Task: estimate the r2SCAN+rVV10 result for La3CuSnSe7 (P63).
Answer: avg. Bader charge (La) 1.86 e, avg. Bader charge (Cu) 0.29 e, avg. Bader charge (Sn) 1.27 e and avg. Bader charge (Se) -1.02 e

Task: estimate the r2SCAN+rVV10 result for Rb3TbEr2S6 (C2/m).
Answer: avg. Bader charge (Rb) 0.80 e, avg. Bader charge (Tb) 1.96 e, avg. Bader charge (Er) 1.98 e and avg. Bader charge (S) -1.39 e

Q: What does r2SCAN+rVV10 give for monoclinic U2HgCs2Te6 (C2/m)?
A: The avg. Bader charge (Cs) is 0.78 e, the avg. Bader charge (Hg) is 0.25 e, the avg. Bader charge (U) is 1.80 e and the avg. Bader charge (Te) is -0.90 e.

Task: estimate the r2SCAN meta-GGA result for rhombohedral Zr2CeN4 (R-3m).
Answer: avg. Bader charge (Ce) 1.99 e, avg. Bader charge (Zr) 2.34 e and avg. Bader charge (N) -1.67 e